DFT results

With LDA, we obtain for SrTiO3 (P4/mbm) (+1.6% biaxial strain in the (110) plane) an energy relative to the unstrained cell of 7.603 meV/atom and a mean in-plane stress, positive in tension of 6.347 GPa. Calculations on LiCrS2 (C2/m) (+1.6% biaxial strain in the (001) plane) with MACE-MPA-0 (machine-learned potential) yield an energy relative to the unstrained cell of 4.686 meV/atom and a mean in-plane stress, positive in tension of 2.920 GPa. With rigid-ion Morse (force field), we obtain for MgZnO2 (P3m1) (-1.5% uniaxial strain along [1-100], other dimensions held) an energy relative to the unstrained cell of 1.602 meV/atom and a uniaxial stress, positive in tension of -2.906 GPa. With PET-OMat-S+D3(BJ) (machine-learned potential), we obtain for Mo4SSe7 (P3m1) (+1% biaxial strain in the (0001) plane, other dimensions held) an energy relative to the unstrained cell of 2.754 meV/atom and a mean in-plane stress, positive in tension of 2.201 GPa. Calculations on wurtzite aluminium arsenide (+3% biaxial strain in the (0001) plane, other dimensions held) with revPBE+D3(BJ) yield an energy relative to the unstrained cell of 22.26 meV/atom and a mean in-plane stress, positive in tension of 5.044 GPa. Calculations on KAgAlF5 (Pmmm) (+1.12% shear strain between [001] and [100]) with PET-OMAD-S+D3(BJ) (machine-learned potential) yield an energy relative to the unstrained cell of 0.099 meV/atom and a shear stress of 0.200 GPa. With PBE, we obtain for wurtzite BAs (P63mc) (+1% biaxial strain in the (0001) plane) an energy relative to the unstrained cell of 3.065 meV/atom and a mean in-plane stress, positive in tension of 3.502 GPa. With SevenNet-l3i5 (machine-learned potential), we obtain for Al5As2Sb3 (I-4m2) (+0.5% biaxial strain in the (001) plane) an energy relative to the unstrained cell of 0.291 meV/atom and a mean in-plane stress, positive in tension of 0.331 GPa. With PBEsol, we obtain for glaserite K3NaS2O8 (-1.2% biaxial strain in the (10-10) plane) an energy relative to the unstrained cell of 1.335 meV/atom and a mean in-plane stress, positive in tension of -0.954 GPa. Calculations on MgCdSn2O6 (R3) (-0.5% biaxial strain in the (0001) plane) with SevenNet-0+D3(BJ) (machine-learned potential) yield an energy relative to the unstrained cell of 0.562 meV/atom and a mean in-plane stress, positive in tension of -1.465 GPa. Calculations on Cs4GaNbBr12 (R-3m) (+0.5% uniaxial strain along [1-100]) with PET-OMAD-S (machine-learned potential) yield an energy relative to the unstrained cell of 0.051 meV/atom and a uniaxial stress, positive in tension of 0.093 GPa. Calculations on Na2Bi2S3Se (Imm2) (-0.8% uniaxial strain along [001]) with LDA yield an energy relative to the unstrained cell of 0.441 meV/atom and a uniaxial stress, positive in tension of -0.706 GPa. Calculations on PtPdSnSi (Pmc21) (-1.5% biaxial strain in the (010) plane) with PET-OMat-S (machine-learned potential) yield an energy relative to the unstrained cell of 3.877 meV/atom and a mean in-plane stress, positive in tension of -2.149 GPa. Calculations on tetragonal hafnium(IV) oxide (-3% biaxial strain in the (001) plane) with PBEsol (remark: doubtful) yield an energy relative to the unstrained cell of 40.21 meV/atom. Calculations on calcite-type indium(III) borate (R-3c) (-4.5% biaxial strain in the (10-10) plane) with PET-OMAD-S (machine-learned potential) yield an energy relative to the unstrained cell of 34.64 meV/atom and a mean in-plane stress, positive in tension of -11.99 GPa. With WC, we obtain for hafnium zirconate (P-4m2) (+0.5% biaxial strain in the (001) plane) an energy relative to the unstrained cell of 0.883 meV/atom and a mean in-plane stress, positive in tension of 2.880 GPa. Calculations on a sheet of MoSe2 (-1.5% biaxial strain in its plane) with Stillinger-Weber (force field) yield an energy relative to the unstrained cell of 6.219 meV/atom and a mean in-plane stress, positive in tension of -2.167 N/m. Calculations on CrSi2-type HfSn2 (+2.4% biaxial strain in the (0001) plane) with r2SCAN (remark: doubtful) yield an energy relative to the unstrained cell of 16.97 meV/atom. Calculations on Sc2InN3 (C2/m) (+2.4% biaxial strain in the (001) plane, other dimensions held) with PET-MAD-S 1.6 (machine-learned potential) yield an energy relative to the unstrained cell of 17.97 meV/atom and a mean in-plane stress, positive in tension of 9.543 GPa. Calculations on Ga2AlAs3 (P3m1) (-1% uniaxial strain along [11-20]) with GFN1-xTB (tight binding) yield an energy relative to the unstrained cell of 0.566 meV/atom and a uniaxial stress, positive in tension of -0.797 GPa. With PET-OMat-S (machine-learned potential), we obtain for CuPt-ordered In2PAs (+2% biaxial strain in the (0001) plane) an energy relative to the unstrained cell of 7.943 meV/atom and a mean in-plane stress, positive in tension of 2.178 GPa. With PET-OMat-S (machine-learned potential), we obtain for indium gallium zinc oxide (R3m) (+2.4% biaxial strain in the (0001) plane, other dimensions held) an energy relative to the unstrained cell of 14.14 meV/atom and a mean in-plane stress, positive in tension of 7.302 GPa. With r2SCAN, we obtain for Pb2SeTe (Pm) (+1.5% biaxial strain in the (010) plane) (remark: doubtful) an energy relative to the unstrained cell of 2.686 meV/atom. With AM05, we obtain for Ba2AgSb (Fm-3m) (+3.38% shear strain between [110] and [001]) an energy relative to the unstrained cell of 2.288 meV/atom and a shear stress of 0.627 GPa.